Computed values

Formula  Symmetry  Case  Method  Theoretical band-gap energy [eV]
hexagonal LiNa₅Se₆  No. 189  at 1.5 GPa  optB86b-vdW  0.00
trigonal Nb₂TaZrN₄  No. 156  -1.2% biaxial strain in the (0001) plane  GGA-PBE  0.00